1. 2H-phase MoSe2 (P63/mmc) with 4.17% Mn-for-Mo substitution (dopant concentration 6.7×10²⁰ cm⁻³), bulk layered material, dopants in the neutral charge state, periodically repeated, pristine-host r2SCAN+rVV10 cell, C2v (mm2) point symmetry at the dopant site, without SOC: r2SCAN on r2SCAN+rVV10 geometries (remark: not checked against measurements; another form is close in energy, and other methods may prefer it) shift on doping of the fourth-lowest level into which the conduction band edge splits (majority spin) 0.111 eV, spectral weight of the fourth-lowest level into which the conduction band edge splits (majority spin) 19 %, shift on doping of the fifth-lowest level into which the conduction band edge splits (majority spin) 0.246 eV, spectral weight of the fifth-lowest level into which the conduction band edge splits (majority spin) 13 %
2. 4H-SiC (P63mc) doped with 7.6×10²⁰ cm⁻³ Se (1.56% of the C sublattice), supercell with periodic neutral dopants, hexagonal site, 4 nearest-neighbour Si, lattice vectors of the undoped host (r2SCAN), site symmetry m, scalar-relativistic (no SOC): LAK on r2SCAN geometries (remark: not checked against measurements; another form is close in energy, and other methods may prefer it) shift on doping of the fourth-lowest level into which the conduction band edge splits 0.142 eV, spectral weight of the fourth-lowest level into which the conduction band edge splits 8 %
3. 2H-WSe2 (P63/mmc) with Br on 6.25% of the Se sites (2.0×10²¹ cm⁻³), bulk layered crystal, periodic array of neutral dopants, at the undoped r2SCAN+rVV10 lattice, no spin-orbit coupling: TASK on r2SCAN+rVV10 geometries (remark: not checked against measurements) shift on doping of the fourth-lowest level into which the conduction band edge splits 0.150 eV, spectral weight of the fourth-lowest level into which the conduction band edge splits 9 %
4. GaSb (F-43m) with O on 1.56% of the Sb sites (2.7×10²⁰ cm⁻³), periodic array of neutral dopants, at the undoped r2SCAN+rVV10 lattice, site symmetry 3m, no spin-orbit coupling: TASK on r2SCAN geometries (remark: not checked against measurements; another form is close in energy, and other methods may prefer it; the conduction band edge is ill-defined) shift on doping of the fourth-lowest level into which the conduction band edge splits 0.380 eV, spectral weight of the fourth-lowest level into which the conduction band edge splits 8 %